We ran r²SCAN on the (010) surface of La2Mn2CGe2 in C2/m (6.1 Å film) and found that its calculated band gap is 0.0 eV. We ran HSE06 on tetragonal FeRhPd in P4/nmm, #129 and found that its magnetic moment is 1.5 μB/atom. We ran AM05 on tantalum replacing cobalt in tetragonal CoSn2 (cobalt distannide) in I4/mcm, #140 (site fraction 1/8) (remark: doubtful: it includes the strain energy of another functional's geometry) and found that its substitution energy is 0.8 eV. When Au substituting for Pd (12-fold site) in PdNi2Ge2 in P1 (1 in 6) is calculated with LDA (remark: doubtful: it includes the strain energy of another functional's geometry), the substitution energy is 1.0 eV. When the (100) surface of LaCu2GaSn in P4/nmm (10.9 Å film) is calculated with PBEsol, the density of states within about 0.2 eV of the Fermi level is 0.631 states/eV per atom. When a neutral Al-on-Fe antisite (next to 1 Al, 9 Fe and 4 Ga) in Fe6Ga2Al in C2/m (27-atom cell) is calculated with BEEF-vdW, the density of states within about 0.4 eV of the Fermi level is 0.635 states/eV per atom, the spin polarisation near the Fermi level is -36.15 %, the net spin moment of the cell is 38.37 μB and the largest spin moment on one atom is 2.430 μB. When monoclinic Sn6Si5C in Cm, #8 is calculated with N12, the density of states within about 0.4 eV of the Fermi level is 0.142 states/eV per atom. We ran v2-sregTM on a neutral Mg vacancy (site 2 of 2) in Mg2Au in Pnma (24-atom cell) and found that its density of states within about 0.4 eV of the Fermi level is 0.341 states/eV per atom.